{"compound": "CGeV2", "space_group": "P6_3/mmc", "method": "r2SCAN+rVV10", "cohesive energy [eV per atom]": 5.97}
{"compound": "strontium hydroxide", "space_group": "Pnma", "method": "r²SCAN", "cohesive energy [eV per atom]": 4.40}
{"compound": "Heusler GaMnRu2", "method": "r²SCAN", "cohesive energy [eV per atom]": 4.99}
{"compound": "Ba4Ge3S9Cl2", "space_group": "P63", "method": "r2SCAN+rVV10", "cohesive energy [eV per atom]": 4.49}